DFT results

Compound  Space group  Method  Remark  Result
SiGe3  I-42d  GGA-PBEsol  -  mean atomic volume 22.0 A^3/atom
SrIrGe2  R-3m, No. 166  DFT-LDA  without LO-TO splitting  highest-frequency Γ mode without LO–TO splitting 205 cm-1